{"formula": "rhombohedral RbMg₂Cd₂As₃", "sg": "R-3m, No. 166", "xc": "r2SCAN+rVV10", "electron effective mass [electron masses]": 0.09}
{"formula": "RbCdPO4", "sg": "P21/m", "xc": "r2SCAN", "electron effective mass [electron masses]": 0.51}
{"formula": "HgSb2Se2Cl2", "sg": "C2/m", "xc": "r2SCAN+rVV10", "electron effective mass [electron masses]": 0.19}
{"formula": "rhombohedral NaCd₂Zn₂P₃", "sg": "R-3m, No. 166", "xc": "r2SCAN", "electron effective mass [electron masses]": 0.32}
{"formula": "trigonal CsAsP₂O₈", "sg": "P-3, No. 147", "xc": "r2SCAN", "electron effective mass [electron masses]": 1.60}
{"formula": "orthorhombic La₂AgGaTe₅", "sg": "Cmc2₁, No. 36", "xc": "r2SCAN+rVV10", "electron effective mass [electron masses]": 0.43}
{"formula": "monoclinic K₃Tl₂RhO₆", "sg": "C2/m, No. 12", "xc": "r2SCAN", "electron effective mass [electron masses]": 0.72}
{"formula": "CsLiMnTe2", "sg": "I-4m2", "xc": "r2SCAN+rVV10", "electron effective mass [electron masses]": 1.50}
{"formula": "triclinic C₁₈H₁₆BrNO₂", "sg": "P-1, No. 2", "xc": "r2SCAN+rVV10", "electron effective mass [electron masses]": 4.60}
{"formula": "orthorhombic Y₂ZrSe₅", "sg": "Pnma, No. 62", "xc": "r2SCAN", "electron effective mass [electron masses]": 0.86}
{"formula": "monoclinic silicon ditelluride", "sg": "P2₁/c, No. 14", "xc": "r2SCAN+rVV10", "electron effective mass [electron masses]": 1.40}
{"formula": "rhombohedral Ga₂PaBr₆", "sg": "R-3, No. 148", "xc": "r2SCAN+rVV10", "electron effective mass [electron masses]": 9.00}
{"formula": "tetragonal MgFeCrO₄", "sg": "P4₁22, No. 91", "xc": "r2SCAN+U", "electron effective mass [electron masses]": 32.00}
{"formula": "Tl2HfI4Cl2", "sg": "C2/m", "xc": "r2SCAN+rVV10", "electron effective mass [electron masses]": 1.00}
{"formula": "tundrite-(Ce) (Na₂Ce₂TiSiO₆(CO₃)₂)", "xc": "r2SCAN+U", "electron effective mass [electron masses]": 8.80}
{"formula": "monoclinic Hg₄CdAs₂I₄", "sg": "P2₁, No. 4", "xc": "r2SCAN+rVV10", "electron effective mass [electron masses]": 0.14}